We ran PBEsol on Al2AsSb (space group P3m1) (remark: doubtful: the gap is so narrow that the bands may be inverted) and found that its hole effective mass (harmonic mean over directions) is 0.222 m_e.
When K3NbO4 (space group I4/mmm) is calculated with PBEsol (remark: doubtful), the hole effective mass (harmonic mean over directions) is 0.609 m_e.
When NbVO5 (space group Pmn21) is calculated with rVV10, the hole effective mass (harmonic mean over directions) is 2.230 m_e, the isotropic shear modulus μ (Hill approximation) is 42.14 GPa, the Young's modulus (Voigt–Reuss–Hill average) is 113.3 GPa, the max. Γ phonon freq. (computed cell) is 943.8 1/cm, the VRH Poisson's ratio is 0.344 and the longitudinal sound velocity v_l (polycrystalline) is 6.705 km s⁻¹.
When YAgSe2 (space group P-3m1) is calculated with LDA, the hole effective mass (harmonic mean over directions) is 0.261 m_e, the isotropic shear modulus μ (Hill approximation) is 27.58 GPa, the Young's modulus (Voigt–Reuss–Hill average) is 73.92 GPa, the elastic constant C11 is 118.4 GPa and the elastic constant C12 is 53.85 GPa.
We ran r2SCAN+D3(BJ) on VZnBr4 (space group C2/m) (remark: not the ground state) and found that its hole effective mass (harmonic mean over directions) is 2.199 m_e and its highest spin magnetic moment among all atomic sites is 2.675 μB.
When BaGaInS4 (space group P4/nbm) is calculated with LMBJ, the hole effective mass (harmonic mean over directions) is 1.551 m_e.
When Rb2MgC2O6 (space group R-3m) is calculated with optB88-vdW (remark: doubtful), the hole effective mass (harmonic mean over directions) is 1.855 m_e.
We ran TASK on CaRu2S6 (space group P-31m) and found that its hole effective mass (harmonic mean over directions) is 0.525 m_e.
When BaSrMgAs2 (space group Cm) is calculated with r2SCAN, the hole effective mass (harmonic mean over directions) is 0.466 m_e, the max. Γ phonon freq. (computed cell) is 269.6 1/cm and the ΔH_mix relative to Ba2MgAs2 (Cmc21) and Sr2MgAs2 (Cmc21) is 8.808 meV/atom.
When MgSbS2Cl (space group C2/m) is calculated with r2SCAN, the hole effective mass (harmonic mean over directions) is 1.885 m_e and the max. Γ phonon freq. (computed cell) is 344.9 1/cm.
We ran r2SCAN on Mg3Ta2O8 (space group R-3m) (remark: doubtful) and found that its hole effective mass (harmonic mean over directions) is 2.450 m_e.
We ran optPBE-vdW on Ba4PoTe3 (space group Pm-3m) and found that its hole effective mass (harmonic mean over directions) is 0.381 m_e, its isotropic shear modulus μ (Hill approximation) is 16.69 GPa, its Young's modulus (Voigt–Reuss–Hill average) is 41.97 GPa, its max. Γ phonon freq. (computed cell) is 95.92 1/cm, its ΔH_mix relative to BaPo (Fm-3m) and BaTe (Fm-3m) is 2.663 meV/atom and its VRH Poisson's ratio is 0.257.
When Ir4SO3Cl4 (space group P3m1) is calculated with r2SCAN+D3(BJ), the hole effective mass (harmonic mean over directions) is 1.788 m_e and the max. Γ phonon freq. (computed cell) is 515.3 1/cm.
When BeOsGe (space group I4mm) is calculated with TM (remark: doubtful), the hole effective mass (harmonic mean over directions) is 0.273 m_e.
We ran HISS on YScSbAsO8 (space group I-4m2) and found that its hole effective mass (harmonic mean over directions) is 1.654 m_e, its isotropic shear modulus μ (Hill approximation) is 64.68 GPa, its Young's modulus (Voigt–Reuss–Hill average) is 170.8 GPa, its elastic constant C11 is 266.4 GPa, its elastic constant C12 is 79.64 GPa and its elastic constant C13 is 108.9 GPa.
When ordered LiTaSe0.5S1.5 (space group P3m1) is calculated with TASK, the hole effective mass (harmonic mean over directions) is 0.548 m_e.
We ran PBEsol on Ba4S3O (space group C2/m) and found that its hole effective mass (harmonic mean over directions) is 0.526 m_e, its isotropic shear modulus μ (Hill approximation) is 18.69 GPa, its Young's modulus (Voigt–Reuss–Hill average) is 49.51 GPa, its VRH Poisson's ratio is 0.325 and its longitudinal sound velocity v_l (polycrystalline) is 3.838 km s⁻¹.
When YScIn2N4 (space group P-42m) is calculated with mTASK, the hole effective mass (harmonic mean over directions) is 0.921 m_e.
We ran r2SCAN on Bi2LuO4F (space group C2/m) and found that its hole effective mass (harmonic mean over directions) is 1.050 m_e.
When ordered Ca2Mg0.5Zn0.5PAs (space group Cm) is calculated with r2SCAN+D3(BJ), the hole effective mass (harmonic mean over directions) is 0.517 m_e.
We ran r2SCAN on IrBiS (space group Pca21) and found that its hole effective mass (harmonic mean over directions) is 0.478 m_e.
We ran PBEsol+D3(BJ) on ordered Cd0.75Hg0.25F2 (space group Pm) (remark: doubtful) and found that its hole effective mass (harmonic mean over directions) is 6.364 m_e.
When zinc germanium nitride (space group I-42d) is calculated with LDA, the hole effective mass (harmonic mean over directions) is 0.416 m_e.
We ran r2SCAN on ordered BeCd0.25Zn0.75S2 (space group P3m1) and found that its hole effective mass (harmonic mean over directions) is 0.781 m_e.